- TlPbBr3 [Pm-3m]: PET-OMAD-S (machine-learned potential) K0 23 GPa
- C₁₆H₂₂O₈ [P1̄, triclinic], at 3 GPa: r2SCAN+D3(BJ) lowest optical phonon frequency at Γ (imaginary shown as negative) 73.37 cm⁻¹